At the LDA level, Gd-doped polar orthorhombic Hf0.5Zr0.5O2 (Pca2₁) with Gd on 6.25% of cation sites and charge-compensating vacancies on 1.56% of O sites (+2% biaxially strained (111) film, disorder represented by a single Hf15Zr15Gd2O63 SQS, concerted polarization flip, polar and spacer layers exchanging roles) (remark: not checked against measurements) shows a total energy change on polarization reversal with the dopant configuration frozen of 13.3 meV per formula unit and a half of the polarisation reversal 2P_s along the c-axis of 44.9 μC/cm².